Relaxed structures from a DFT study of CH adsorbed on Al/Co-terminated CoAl(110) precovered with 3.3 Al(CH3) per nm²

They can include metastable forms and reference structures, such as a clean host or a free molecule. Learned potentials proposed many of the starting structures, and made any amorphous part.

A slab (Al35C4Co32H10), relaxed in rev-vdW-DF2 with the first 32 atoms held:
81
Lattice="9.8332 0 0 -3.2777 9.2708 0 0 0 22.5" pbc="T T F"
Al 0 0 6
Co 2.458 0 6
Al 4.917 0 6
Co 7.375 0 6
Co -0.819 2.318 6
Al 1.639 2.318 6
Co 4.097 2.318 6
Al 6.555 2.318 6
Al -1.639 4.635 6
Co 0.819 4.635 6
Al 3.278 4.635 6
Co 5.736 4.635 6
Co -2.458 6.953 6
Al 0 6.953 6
Co 2.458 6.953 6
Al 4.917 6.953 6
Co 0.819 1.159 8.007
Al 3.278 1.159 8.007
Co 5.736 1.159 8.007
Al 8.194 1.159 8.007
Al 0 3.477 8.007
Co 2.458 3.477 8.007
Al 4.917 3.477 8.007
Co 7.375 3.477 8.007
Co -0.819 5.794 8.007
Al 1.639 5.794 8.007
Co 4.097 5.794 8.007
Al 6.555 5.794 8.007
Al -1.639 8.112 8.007
Co 0.819 8.112 8.007
Al 3.278 8.112 8.007
Co 5.736 8.112 8.007
Al 0.004 0.004 10.009
Al 4.906 0.008 10.012
Co 7.38 0 10
Al 1.626 2.313 10.021
Co 4.096 2.329 10.001
Al 6.559 2.302 10.011
Co 9.001 2.32 10.021
Al -1.63 4.626 9.978
Co 0.816 4.646 10.012
Al 3.284 4.646 10.026
Co 5.738 4.629 10.02
Co -2.448 6.947 10.008
Co 2.461 6.945 10.01
Al 4.92 6.946 10.024
Al -0.003 6.968 10.013
Co -0.821 9.265 10.007
Co 0.784 1.122 11.955
Co 5.72 1.136 11.979
Co 2.479 3.528 11.97
Co 7.465 3.535 12.012
Co -0.869 5.699 11.997
Al 3.274 8.114 11.999
Co 5.749 8.106 11.976
Co 0.808 8.162 11.993
Al 3.218 1.221 12.072
Al 4.98 3.426 12.083
Al 1.579 5.849 12.083
Co 4.107 5.783 12.13
Al 6.553 5.796 12.053
Al 8.17 1.137 12.185
Al 0.091 3.427 12.168
Al -1.638 8.086 12.177
C -1.623 4.636 13.268
Al 4.915 0.031 13.898
Al 3.182 4.491 13.943
Al 5.008 7.124 13.934
H -1.623 4.632 14.37
C 4.912 0.052 15.861
C 3.072 4.307 15.896
C 5.117 7.296 15.888
H 4.157 0.767 16.229
H 2.527 3.387 16.159
H 5.605 8.245 16.157
H 5.889 0.363 16.261
H 5.715 6.474 16.315
H 1.388 8.333 16.278
H 4.071 4.259 16.358
H 2.539 5.157 16.35
H 4.127 7.267 16.368

A slab (Al35C4Co32H10), relaxed in rev-vdW-DF2 with the first 32 atoms held:
81
Lattice="9.8332 0 0 -3.2777 9.2708 0 0 0 22.5" pbc="T T F"
Al 0 0 6
Co 2.458 0 6
Al 4.917 0 6
Co 7.375 0 6
Co -0.819 2.318 6
Al 1.639 2.318 6
Co 4.097 2.318 6
Al 6.555 2.318 6
Al -1.639 4.635 6
Co 0.819 4.635 6
Al 3.278 4.635 6
Co 5.736 4.635 6
Co -2.458 6.953 6
Al 0 6.953 6
Co 2.458 6.953 6
Al 4.917 6.953 6
Co 0.819 1.159 8.007
Al 3.278 1.159 8.007
Co 5.736 1.159 8.007
Al 8.194 1.159 8.007
Al 0 3.477 8.007
Co 2.458 3.477 8.007
Al 4.917 3.477 8.007
Co 7.375 3.477 8.007
Co -0.819 5.794 8.007
Al 1.639 5.794 8.007
Co 4.097 5.794 8.007
Al 6.555 5.794 8.007
Al -1.639 8.112 8.007
Co 0.819 8.112 8.007
Al 3.278 8.112 8.007
Co 5.736 8.112 8.007
Co 2.444 0.008 10
Al 4.906 0.007 10.002
Al 1.639 2.317 10.007
Co 4.085 2.328 10
Al 6.547 2.304 9.997
Co 9.01 2.319 10.013
Al -1.631 4.63 9.975
Co 0.817 4.638 10.013
Al 3.285 4.646 10.024
Co 5.735 4.643 10.026
Co 2.478 6.94 10.014
Al 0.01 6.966 9.997
Co 7.367 6.951 10.026
Co 4.116 9.256 10.014
Al 6.548 9.26 10.024
Al 4.916 6.954 10.054
Co 5.713 1.157 11.928
Co 0.813 8.134 11.928
Co 0.805 1.127 11.961
Co 2.483 3.5 11.961
Co 7.445 3.547 11.995
Co -0.863 5.704 11.995
Al 8.144 1.203 12.076
Al 4.974 3.438 12.064
Al 1.58 5.826 12.076
Co 4.086 5.785 12.149
Al 6.543 5.803 12.089
Al -1.584 8.07 12.064
Al 3.221 8.152 12.055
Al 3.255 1.174 12.165
Al 0.083 3.417 12.17
Co 5.741 8.125 12.15
C -1.623 4.624 13.257
Al 0.164 0.181 13.944
Al 3.16 4.419 13.944
Al 4.813 7.025 14.02
H -1.619 4.621 14.359
C 0.447 0.428 15.873
C 3.016 4.066 15.871
H 1.324 1.075 16.028
H 2.69 3.026 16.02
C 4.604 7.162 15.975
H 9.414 0.92 16.346
H 2.268 4.722 16.345
H 3.626 6.774 16.294
H 4.681 8.205 16.312
H 3.969 4.207 16.402
H -2.656 8.75 16.401
H 5.379 6.583 16.503

A slab (Al35C4Co32H10), relaxed in rev-vdW-DF2 with the first 32 atoms held:
81
Lattice="9.8332 0 0 -3.2777 9.2708 0 0 0 22.5" pbc="T T F"
Al 0 0 6
Co 2.458 0 6
Al 4.917 0 6
Co 7.375 0 6
Co -0.819 2.318 6
Al 1.639 2.318 6
Co 4.097 2.318 6
Al 6.555 2.318 6
Al -1.639 4.635 6
Co 0.819 4.635 6
Al 3.278 4.635 6
Co 5.736 4.635 6
Co -2.458 6.953 6
Al 0 6.953 6
Co 2.458 6.953 6
Al 4.917 6.953 6
Co 0.819 1.159 8.007
Al 3.278 1.159 8.007
Co 5.736 1.159 8.007
Al 8.194 1.159 8.007
Al 0 3.477 8.007
Co 2.458 3.477 8.007
Al 4.917 3.477 8.007
Co 7.375 3.477 8.007
Co -0.819 5.794 8.007
Al 1.639 5.794 8.007
Co 4.097 5.794 8.007
Al 6.555 5.794 8.007
Al -1.639 8.112 8.007
Co 0.819 8.112 8.007
Al 3.278 8.112 8.007
Co 5.736 8.112 8.007
Al 0.008 0.01 10.026
Co 2.45 -0.001 10.01
Co 7.385 0.003 10.001
Al 1.631 2.318 10.024
Co 4.095 2.323 10
Al 6.54 2.316 10.011
Co 9.007 2.317 10.02
Co 0.811 4.643 10.008
Al 3.28 4.641 10.009
Co 5.743 4.624 10.021
Al 8.183 4.641 9.978
Co 2.454 6.95 10.007
Al 4.917 6.939 10.021
Co -2.448 6.954 10.012
Al 0.015 6.955 10.013
Al 1.65 9.264 10.012
Co 5.72 1.136 11.979
Al 3.281 1.156 11.999
Co 2.448 3.487 11.976
Co 7.4 3.581 12.012
Co -0.893 5.716 11.997
Co 4.075 5.748 11.955
Co 0.87 8.118 11.993
Co 5.777 8.148 11.97
Co 0.805 1.164 12.13
Al 8.125 1.201 12.083
Al 0.002 3.475 12.053
Al -1.567 8.074 12.082
Al 3.356 8.077 12.072
Al 4.904 3.447 12.185
Al 1.614 5.787 12.177
Al 6.479 5.864 12.168
C -1.644 4.65 13.267
Al 4.945 0.009 13.898
Al 1.768 2.462 13.934
Al 6.453 9.131 13.943
H 8.186 4.648 14.37
C 4.96 0.017 15.861
C 1.89 2.625 15.888
C 6.322 8.962 15.896
H 2.644 3.381 16.157
H 5.63 8.147 16.159
H 2.635 8.875 16.233
H 4.863 1.039 16.259
H 0.923 2.948 16.308
H -2.531 8.73 16.343
H 0.867 8.675 16.277
H 9.234 0.618 16.364
H 2.16 1.676 16.375

A slab (Al35C4Co32H10), relaxed in rev-vdW-DF2 with the first 32 atoms held:
81
Lattice="9.8332 0 0 -3.2777 9.2708 0 0 0 22.5" pbc="T T F"
Al 0 0 6
Co 2.458 0 6
Al 4.917 0 6
Co 7.375 0 6
Co -0.819 2.318 6
Al 1.639 2.318 6
Co 4.097 2.318 6
Al 6.555 2.318 6
Al -1.639 4.635 6
Co 0.819 4.635 6
Al 3.278 4.635 6
Co 5.736 4.635 6
Co -2.458 6.953 6
Al 0 6.953 6
Co 2.458 6.953 6
Al 4.917 6.953 6
Co 0.819 1.159 8.007
Al 3.278 1.159 8.007
Co 5.736 1.159 8.007
Al 8.194 1.159 8.007
Al 0 3.477 8.007
Co 2.458 3.477 8.007
Al 4.917 3.477 8.007
Co 7.375 3.477 8.007
Co -0.819 5.794 8.007
Al 1.639 5.794 8.007
Co 4.097 5.794 8.007
Al 6.555 5.794 8.007
Al -1.639 8.112 8.007
Co 0.819 8.112 8.007
Al 3.278 8.112 8.007
Co 5.736 8.112 8.007
Al 0.009 0.004 10.015
Al 4.907 0.003 10.004
Co 7.37 0.009 10.016
Al 1.623 2.317 10.014
Co 4.109 2.317 10.013
Al 6.563 2.31 9.979
Co 8.998 2.323 10.02
Al -1.619 4.64 10.004
Co 0.829 4.634 10.005
Al 3.279 4.645 10.025
Co 5.739 4.628 10.019
Co 2.461 6.948 10.009
Al 4.921 6.941 10.025
Al -0.015 6.954 10.02
Co 7.367 6.955 10.004
Co -0.815 9.268 10.005
Co 0.807 1.157 11.948
Co -0.824 5.781 11.946
Co 7.344 3.369 12.007
Co 2.456 3.518 11.979
Al 3.281 8.102 11.997
Co 5.746 8.081 11.981
Co 0.818 8.171 11.987
Al 3.213 1.218 12.063
Co 5.775 1.199 12.068
Al 4.906 3.476 12.061
Al 6.608 5.741 12.064
Co 4.107 5.782 12.124
Al 1.586 5.856 12.08
Al 8.258 1.084 12.181
Al 0.01 3.472 12.161
Al -1.638 8.109 12.173
C 6.571 2.334 13.296
Al 3.153 4.513 13.946
Al 5.029 7.081 13.935
Al 1.569 9.206 13.905
H 6.618 2.407 14.395
C 4.965 0.117 15.855
C 3.047 4.321 15.899
C 5.149 7.248 15.89
H 6.012 0.212 16.184
H 4.43 1.023 16.185
H 2.482 3.413 16.157
H 5.64 8.197 16.159
H 5.75 6.426 16.313
H 4.047 4.248 16.355
H 2.536 5.181 16.362
H 4.162 7.219 16.376
H 1.241 8.526 16.373
